[r2SCAN] NiAl intermetallic (Pm-3m), pair of substitutional Mn on the Al site and off-centre substitutional O on the Ni site, CsCl prototype, 108 atoms in the defect-free supercell (remark: not checked against measurements; may include binding to the vacancy beside O): E_bind for the most energetically favourable geometry found (positive if bound) = 0.152 eV
[PBEsol on rescaled r2SCAN geometries] Ru (P63/mmc), interstitial-substitutional C-F pair, with F replacing Ru and displaced from the ideal lattice site,, supercell of 96 sites, d(C–F) = 3.54 Å, no host neighbors in common, CN(C–Ru) = 6, CN(F–Ru) = 3 (remark: not checked against measurements; may include binding to the vacancy beside F; the interaction reaches far, so further shells and periodic images may matter): binding energy of the complex (positive if association is favoured) = 0.301 eV
[r2SCAN] Co (Fm-3m), Cu-C pair (Cu on Co's site and interstitial C), 108-site supercell, 3.04 Å apart, sharing 3 host neighbours, C beside 6 Co (remark: not checked against measurements; r2SCAN overstates cobalt's moment): binding energy of the complex (positive if association is favoured) = 0.055 eV
[r2SCAN+rVV10] system of one Cl atom and an unsupported 1H-WS2 monolayer with one vacant S site in its upper face (remark: barely checked against measurements): energy required to remove the atom from its most stable site to the free-atom state = 2.87 eV, relative energy at the most stable site, ½ Cl2 reference = -1.58 eV, ΔE vs a pristine-sheet adatom (deepest site) = -2.08 eV
[rev-vdW-DF2 on r2SCAN+rVV10 geometries] single Ga atom on unsupported 1H-phase MoTe2 monolayer with one substitutional O at an upper-face Te site (remark: the same calculation in r2SCAN+rVV10 missed its lab check): −ΔE_ads at the most stable site, relative to the free atom = 1.96 eV, relative energy of the permeation transition state (reference: isolated atom) = 0.77 eV, ΔE at the most stable site, relative to an adatom on the defect-free sheet = -0.72 eV, energy change from an adatom on the pristine sheet to the transition state for crossing the sheet = 2.01 eV
[RPBE on rescaled r2SCAN geometries] NiSi (Pnma), C-N pair (C off-centre on a vacant Ni site and N off-centre on a vacant Ni site), MnP type structure, 96-site supercell (remark: not checked against measurements; may include binding to the vacancies beside the guests; the two sharing one site, which wasn't tried, may be lower; the interaction reaches far, so further shells and periodic images may matter): E_bind for the most energetically favourable geometry found (positive if bound) = 1.149 eV
[PBEsol on rescaled r2SCAN geometries] Cu (Fm-3m), Zn_Cu–F_Cu defect pair, periodic simulation cell of 108 sites (remark: the same calculation in r2SCAN missed its lab check on indium's pairs in Cu and Ag): E_bind for the most energetically favourable geometry found (positive if bound) = 0.099 eV
[r2SCAN+rVV10] one Sc atom on free-standing monolayer 1T-HfS2 with two S vacancies, one in each face and as close as they can be (remark: this method missed its lab check; a site away from the opening is lower): −ΔE_ads at the most stable site, relative to the free atom = 4.62 eV, energy at the most stable site relative to bulk Sc = -0.42 eV, ΔE at the most stable site, relative to an adatom on the defect-free sheet = -0.36 eV